Calculations on an O dopant on a C site in 4H-SiC (P6_3mc) (4H polytype, off-center O on the hexagonal C site, neutral charge state, defect concentration 1×10²⁰ cm⁻³) with HSE06 (partly with r2SCAN force constants) + T-matrix and Boltzmann transport (remark: the same calculation in r2SCAN missed its lab check; from a small supercell, whose images affect the defect strongly) yield an average phonon-defect scattering rate at 2 THz due to the mass difference only of 0.0014 ns⁻¹, an average phonon-defect scattering rate at 3 THz due to the mass difference only of 0.0073 ns⁻¹, an average phonon-defect scattering rate at 4 THz due to the mass difference only of 0.024 ns⁻¹, an average phonon-defect scattering rate at 6 THz due to the mass difference only of 0.13 ns⁻¹, an average phonon-defect scattering rate at 8 THz due to the mass difference only of 0.72 ns⁻¹ and an average phonon-defect scattering rate at 12 THz due to the mass difference only of 0.85 ns⁻¹.